beta-InSe in P63/mmc by PBE+D3(BJ) -> mean atomic volume 29.5 Å³ per atom
germanium telluride, two-dimensional crystal by PBE -> electron affinity 3.36 eV
W-Mo-Co compound WMoCo6 in P-6m2, hexagonal, (11-20) in-plane biaxial strain of -0.8% by PBE -> electronic DOS in a window of about ±0.2 eV centered on the Fermi energy 0.707 states/eV per atom, spin polarization near the Fermi level -16.53 %, maximum local spin moment 0.379 μ_B, total energy per atom referenced to zero strain 2.613 meV atom⁻¹, mean in-plane stress (negative in compression) -4.263 GPa
GeSiO4 in P21/c, monoclinic, -1% uniaxial strain parallel to [100] by PBE -> total energy per atom referenced to zero strain 0.866 meV atom⁻¹, uniaxial stress (tension positive) -3.157 GPa
niobium molybdenum carbide (Nb3Mo3C4) in P4mm, tetragonal, 2.5 GPa by PBEsol -> mean atomic volume 11.9 Å³ per atom
BaBiS2Br in I4mm, tetragonal by PBE+D3(BJ) (remark: without LO-TO splitting) -> ω_max(Γ) 258 1/cm
TaNb3CO3 in R3m, rhombohedral by MACE-MPA-0 (machine-learned potential) -> mean atomic volume 11.2 Å³ per atom
B3NAsSb in P3m1 by PBEsol -> mass density 5.368 g/cm³, avg. NN distance r_NN 1.861 angstrom, lattice constant a 3.305 angstrom, unit-cell edge length c 15.90 angstrom